DFT results

crystal	symmetry	functional	result
hexagonal Ga3PdRu2Sc3	P-62m	r²SCAN	real permittivity ε′ at 633 nm 2.1; imaginary part of the dielectric function at 633 nm 15
triclinic CuFS	P-1	r²SCAN	V/N 14.1 Å³ per atom